Simulation summary

YSnSbO6 (P312); r2SCAN; ion-clamped dielectric constant (r²SCAN) 3.67
orthorhombic ClNO₂Rb₂ (No. 38); r2SCAN; ion-clamped dielectric constant (r²SCAN) 2.40
tetragonal Br₂Cl₂MgTl₂ (No. 139); r2SCAN; ion-clamped dielectric constant (r²SCAN) 3.97
hexagonal thallium(I) oxide (No. 194); r2SCAN; ion-clamped dielectric constant (r²SCAN) 10.06
KLiZnO2 (P3m1); r2SCAN; ion-clamped dielectric constant (r²SCAN) 3.34
CsPb(CO3)F (P-6m2); r2SCAN; ion-clamped dielectric constant (r²SCAN) 3.16
orthorhombic LiNSr (No. 62); r2SCAN; ion-clamped dielectric constant (r²SCAN) 5.74
orthorhombic InK₃P₂ (No. 72); r2SCAN; ion-clamped dielectric constant (r²SCAN) 5.73